DFT results

Calculations on tetragonal AlGeInN4Zn in I-4 (temperature: 600, bands: hse06, doping: 21) with Boltzmann transport at a constant relaxation time (r2SCAN's bands fitted to HSE06's, with spin-orbit coupling) yield a p-type PF_max (600 K, τ = 10 fs) of 57.5 μW/(cm K²), a p-type PF_max (best axis, 600 K, τ = 10 fs) of 59.9 μW/(cm K²) and a p-type power factor anisotropy at 600 K (best-axis peak over worst-axis value at the same doping) of 1.1.